Computed values

Formula  System  Theory  Ga-As Wiberg bond order (bond to the leaving group)  Intrinsic atomic orbital charge on the central Ga [e]  Intrinsic atomic orbital charge on the leaving As [e]  Ga-F Wiberg bond order (new bond)
the first intermediate in the aqueous cleavage of the Ga-As bond of Ga(OH)2(H2O)-AsH2 (a cluster model of GaAs) by HF  2 further explicit waters, etchant at 1 mol/L, a path on which the metal first binds the new group; at this point: with the bond whole and a new group other than water on the metal  ωB97M-V/SMD//B3LYP-D4  0.99  1.11  -0.10  0.51